Task: estimate the r2SCAN result for HfPtAs (space group F-43m).
Answer: volumetric mass density 12.44 g/cc, formation energy with respect to competing phases 323 meV per atom, atomization energy per atom 5.74 eV atom⁻¹ and density of states at the Fermi energy 1.10 per eV per atom

Q: What does r²SCAN+rVV10 give for Ta2CSeS (space group P3m1, #156)?
A: The volumetric mass density is 9.77 g/cc, the formation energy with respect to competing phases is -9 meV per atom, the atomization energy per atom is 7.05 eV atom⁻¹ and the density of states at the Fermi energy is 0.02 per eV per atom.

Q: What does r²SCAN+rVV10 give for Li8PbHg4Sn3Te16 (space group P-4m2) (no spin)?
A: The volumetric mass density is 5.54 g/cc and the atomization energy per atom is 2.70 eV atom⁻¹.

Task: estimate the r2SCAN result for A15 Zr3Au.
Answer: volumetric mass density 9.35 g/cc, formation energy with respect to competing phases -37 meV per atom, atomization energy per atom 5.50 eV atom⁻¹ and density of states at the Fermi energy 0.92 per eV per atom

Q: What does r2SCAN give for VCrSnSb (space group P3m1)?
A: The volumetric mass density is 6.68 g/cc, the formation energy with respect to competing phases is 172 meV per atom, the atomization energy per atom is 3.46 eV atom⁻¹ and the density of states at the Fermi energy is 0.61 per eV per atom.

When Be3N2 (P63/mmc) is measured, the density is 2.71 g/cm³ (β, hexagonal, theoretical density).
Task: estimate the r²SCAN+rVV10 result for Be3N2 (space group P6_3/mmc, #194).
Answer: volumetric mass density 2.70 g/cc and formation energy with respect to competing phases 31 meV per atom

Q: What does r²SCAN+rVV10 give for KCaAgSnO4 (space group P2_1/c, #14)?
A: The volumetric mass density is 5.19 g/cc, the formation energy with respect to competing phases is 3 meV per atom and the atomization energy per atom is 4.60 eV atom⁻¹.

Task: estimate the r²SCAN+rVV10 result for Ba7Hf4O15 (space group I4/mmm).
Answer: volumetric mass density 7.54 g/cc, formation energy with respect to competing phases 21 meV per atom and atomization energy per atom 6.79 eV atom⁻¹

In the lab, GeO2 (phase not stated) shows a density of 4.228 g/cm³ (298 K). In the lab, GeO2 (rutile, P42/mnm) shows a cohesive energy of 340.9 kcal/mol, or 4.928 eV per atom.
Task: estimate the r²SCAN+rVV10 result for GeO2 (space group P-3m1, #164).
Answer: volumetric mass density 5.38 g/cc, formation energy with respect to competing phases 192 meV per atom and atomization energy per atom 4.96 eV atom⁻¹

Q: What does r2SCAN give for BaSr3Ga2Nb2O12 (space group Ibam, #72)?
A: The volumetric mass density is 6.10 g/cc, the formation energy with respect to competing phases is 3 meV per atom and the atomization energy per atom is 5.97 eV atom⁻¹.

Task: estimate the r²SCAN+rVV10 result for Ba2BiRhO5 (space group Ima2, #46).
Answer: volumetric mass density 7.64 g/cc, formation energy with respect to competing phases 76 meV per atom and atomization energy per atom 4.99 eV atom⁻¹

In experiments on CuGaO2 (R-3m), the density is 6.034 g/cm³ (X-ray).
Q: What does r²SCAN+rVV10 give for alpha-CuGaO2?
A: The volumetric mass density is 6.36 g/cc, the formation energy with respect to competing phases is -10 meV per atom and the atomization energy per atom is 4.77 eV atom⁻¹.

Task: estimate the r²SCAN+U result for TlTiTaO6 (space group P21/c).
Answer: volumetric mass density 8.14 g/cc and formation energy with respect to competing phases 12 meV per atom

Q: What does r2SCAN give for BaB6C15N3 (space group R32)?
A: The volumetric mass density is 2.03 g/cc, the formation energy with respect to competing phases is 73 meV per atom, the atomization energy per atom is 7.07 eV atom⁻¹ and the density of states at the Fermi energy is 0.12 per eV per atom.

Task: estimate the r2SCAN result for Cs8(N3)7(OH) (space group Pmm2, #25).
Answer: volumetric mass density 3.27 g/cc, formation energy with respect to competing phases 16 meV per atom and atomization energy per atom 3.88 eV atom⁻¹

Task: estimate the PBEsol result for Ti4C3As (space group P6_3/mmc, #194).
Answer: volumetric mass density 5.52 g/cc, formation energy with respect to competing phases 2 meV per atom and density of states at the Fermi energy 0.48 per eV per atom